Simulation summary

monoclinic HfO<sub>2</sub> (P2<sub>1</sub>/c), complex formed by a La atom occupying a Hf lattice site and a vacant O site, 3-coordinate O site, mean O–Hf bond length 2.08 Å, spin-only moments 0 μB (charge +1) and 1 μB (charge 0) | DD-r2SCAN (remark: such values missed their lab check) | emission width at 0 K (electron capture at charge +1) 0.52 eV
β-N<sub>4</sub>Si<sub>3</sub> (P6<sub>3</sub>/m), Ti atom occupying a Si lattice site, M<sub>tot</sub> = 0 μ_B at q = 0, M<sub>tot</sub> = 1 μ_B at q = -1 | r2SCAN (remark: such values missed their lab check) | emission width at 0 K (electron capture at charge 0) 0.55 eV | emission width at 0 K (hole capture at charge -1) 0.56 eV
Si, interstitial Rh atom, M<sub>tot</sub> = 2 μ_B at q = +1, M<sub>tot</sub> = 1 μ_B at q = 0 | HSE06 (remark: such values missed their lab check) | emission width at 0 K (electron capture at charge +1) 0.03 eV
GaN, Os atom occupying a Ga lattice site, M<sub>tot</sub> = 0 μ_B at q = +1, M<sub>tot</sub> = 1 μ_B at q = 0 | DD-r2SCAN (remark: such values missed their lab check) | emission width at 0 K (hole capture at charge 0) 0.41 eV
beta-Ga<sub>2</sub>O<sub>3</sub> (C2/m), As atom occupying an O lattice site, O site surrounded by 3 Ga atoms averaging 1.87 Å away, m<sub>tot</sub>(q = +2) = 1 μB, m<sub>tot</sub>(q = +1) = 0 μB, q = +2 not in its ground-state configuration | r2SCAN (remark: one charge is never the lowest (negative U); such values missed their lab check) | emission width at 0 K (electron capture at charge +2) 0.52 eV
4H-SiC (P63mc), interstitial Ta, net spin 0 μB at charge +1 and 1 μB at charge 0 | HSE06 (remark: a lower electronic state was found; such values missed their lab check) | emission width at 0 K (electron capture at charge +1) 0.26 eV | emission width at 0 K (hole capture at charge 0) 0.30 eV
α-Al2O3 (R-3c), interstitial Rh, net spin 0 μB at charge +3 and 1 μB at charge +2, in a metastable form at charge +2 | HSE06 (remark: such values missed their lab check) | emission width at 0 K (electron capture at charge +3) 0.85 eV | emission width at 0 K (hole capture at charge +2) 0.79 eV
monoclinic O<sub>2</sub>Zr, Cr atom occupying a Zr lattice site, M<sub>tot</sub> = 3 μ_B at q = -1, M<sub>tot</sub> = 4 μ_B at q = -2 | r2SCAN (remark: one vibration describes it poorly; the host also self-traps holes; such values missed their lab check) | emission width at 0 K (hole capture at charge -2) 0.45 eV
alpha-quartz SiO2 (P3221), Ga on Si's site next to interstitial H, net spin 1 μB at charge -1 and 0 μB at charge -2, in a metastable form at charge -2 | HISS (remark: it has rearranged away from the named sites; one charge is never the lowest (negative U); the pair isn't bound at some charges; such values missed their lab check) | emission width at 0 K (hole capture at charge -2) 0.65 eV